Within hybrid DFT (HSE06), Co3NiAlGe3 (R3, no. 146) is found to have a calculated band gap of 0.00 eV.